La10N2O4Se7S (Cm) was studied in SevenNet-0 (machine-learned potential), where its atomic volume equals 23.8 Å³/atom.

La2Pt8Cu2AlGa3 (Pm) was studied in PET-OMat-S (machine-learned potential), where its formation energy per atom equals -0.76 eV/atom.